Simulation summary

crystal & space group & method & result \\
\hline
Ta2Pt9Zn & P4/mmm & r2SCAN & Vzz at the Zn nucleus 1.23 ×10²¹ V/m²; (Vxx − Vyy)/Vzz at the Zn site 0.00; magnitude of e²qQ/h at the Zn site 3.62 MHz; highest NQR transition frequency for Zn 1.09 MHz \\
monoclinic Cu2Mg11O13 & C2/m & r2SCAN & mh* (∥ b) 2.8 m0; hole effective mass perpendicular to the ab plane 17 m0 \\
TaCoRhCu & Pmmm & r2SCAN & 450 nm reflectance 61 %; 550 nm reflectance 60 %; 633 nm reflectance 62 %; 650 nm reflectance 61 % \\
tetragonal Rb3Mg2H7 & I4/mmm & r2SCAN & me* 0.94 m0 \\